Calculated properties

- H/Si0.5Ge0.5(100)-(2×1) (1 H per dimer atom) + HF (3.3 nm⁻²), recoil ejection of SiHF from the surface, single 5.479 eV recoil event, entire SiHF fragment knocked perpendicularly away from the surface, initially held by 2 Si–Ge bonds with its Si atom 3.13 Å lower than the highest atom, lateral cell area 1.22 nm², 0 K: r²SCAN molecular dynamics rise of the SiHF (at 11.8 fs) 0.540 Å, rise of the SiHF (at 23.8 fs) 1.01 Å, rise of the SiHF (at 40.3 fs) 1.51 Å, rise of the SiHF (at 65.8 fs) 2 Å, rise of the SiHF (at 106.3 fs) 2.5 Å, rise of the SiHF (at 154.28 fs) 3 Å